DFT results

MgTiPt2 (space group P4/mmm) by PET-OMat-S (machine-learned potential) (remark: without LO-TO splitting) => top zone-centre optical mode 283 cm-1
SrNiPtZn2 (space group Cmcm) by AM05 => calculated energy gap 0.00 eV
Hg3As2BrCl (space group P1) by GW (G0W0@HSE06) => calculated energy gap 1.58 eV
CsAgCdO2 (space group C2/m), lattice fixed to that of CsNaCdO2 by PBEsol => lowest optical phonon frequency at Γ (imaginary shown as negative) -36.49 cm-1
ScZrP2 (space group C2/m) by PBEsol => mean density of states in a window of roughly ±0.4 eV centred on E_F 0.362 states/eV per atom, highest Γ-point phonon frequency of the simulation cell 354.3 cm-1
CsScS2 (space group P63/mmc) by PET-MAD-S 1.6 (machine-learned potential) => bulk modulus B 50 GPa
CaAu2AgZn2 (space group P-3m1), ε_biax = -1% in the (0001) plane by r²SCAN => unit-cell parameter a 4.420 Å, c 6.738 Å, ρ_calc 9.799 g cm⁻³, average nearest-neighbor distance ⟨d_NN⟩ 2.710 Å, shortest Ag nearest-neighbour distance 2.844 Å, distance from Ag to its farthest first-shell neighbor 3.369 Å
Rb2CdZnF6 (space group Fm-3m) by CAM-B3LYP => Voigt–Reuss–Hill shear modulus 31.70 GPa, modulus of elasticity (Hill average) 82.97 GPa, second-order elastic constant C11 123.0 GPa, second-order elastic constant C12 47.03 GPa, second-order elastic constant C44 28.08 GPa, Poisson's ratio (Hill) 0.309